Simulation summary

At the r²SCAN level, the (100) facet of ZnHgMg$_2$S$_4$ (I$\bar{4}$2m) (t$_{film}$ = 5.7 Å) shows an ionisation energy of 6.2 eV.

At the GGA-PBEsol level, the (10-11) surface of Hf2CN4 (P-3m1) (5.7 Å film) shows an ionisation energy of 5.6 eV.

At the DFT-LDA level, the (11$\bar{2}$0) facet of AuCaAs (P6$_3$mc) (t$_{film}$ = 6.6 Å) shows an ionisation energy of 4.8 eV.

According to GGA-PBEsol, the (11$\bar{2}$0) facet of CdPb$_2$SeTe$_2$ (P3m1) (t$_{film}$ = 4.4 Å) has an ionisation energy of 4.9 eV.

At the GGA-PBEsol level, the (001) surface of BaSO4 (Pnma) (7.1 Å film) shows an ionisation energy of 6.8 eV.

At the HISS+SOC level, the (010) facet of CeSr$_2$O$_4$ (Pbam) (t$_{film}$ = 5.1 Å) shows an ionisation energy of 5.5 eV.

According to GGA-PBEsol, the (010) surface of In2AlNP2 (Imm2) (9.8 Å film) has an ionisation energy of 4.5 eV.

At the GGA-PBEsol level, the (100) surface of theta-Al2O3 (C2/m) (5.7 Å film) shows an ionisation energy of 7.0 eV.

At the r²SCAN level, the (110) facet of TaRb$_3$Se$_2$Po$_2$ (Fmm2) (t$_{film}$ = 8.5 Å) shows an ionisation energy of 4.9 eV.

At the HSE level, the (010) facet of bowieite (Rh$_2$S$_3$) (t$_{film}$ = 11.9 Å) shows an ionisation energy of 6.1 eV.

At the DFT-LDA level, a 2D form of SbSeCl shows an ionisation energy of 6.2 eV.

According to HSEsol, a Ni atom occupying a Co lattice site (NiCo) in a sheet of CoAuF$_6$ (sublattice concentration 1/4) has an ionisation energy of 10.3 eV.

At the GGA-PBEsol level, a (11$\bar{2}$0) thin film of BiZnFr (~9 Å thick) shows an ionisation energy of 3.5 eV.

According to HSE, the (11$\bar{2}$0) facet of GdNaSe$_2$ (R$\bar{3}$m) (t$_{film}$ = 6.2 Å) has an ionisation energy of 4.8 eV.

According to GGA-PBEsol, the (110) facet of PbSe$_2$ (Pa$\bar{3}$) (t$_{film}$ = 5.1 Å) has an ionisation energy of 4.7 eV.

According to WC, the (001) surface of Ge2Si (C2) (12.1 Å film, hydrogen-capped) has an ionisation energy of 5.1 eV.